Q: What does HSE06 ΔSCF on r2SCAN geometries give for a Zn atom (neighbours O at 1.89, 1.94 and 2.07 Å; H at 1.71 Å; nearest metal Ga at 2.66 Å; 1.71 Å from the defect) at interstitial H (charge -1; as H on metal; nearest metals Zn at 1.7 Å, In at 1.8 Å, Zn at 2.9 Å, Ga at 3.2 Å and In at 3.4 Å) in melt-quenched amorphous InGaZnO4 (quench rate 270 K/ps) (remark: not checked against measurements; a learned potential made the glass; usually not the lowest form at this charge; includes a lasting rearrangement of the glass; without the cell's charged background, about 0.2 eV higher per unit of positive charge)?
A: The Zn 2p BE shift vs. mean Zn BE of the defect-free film is 0.65 eV.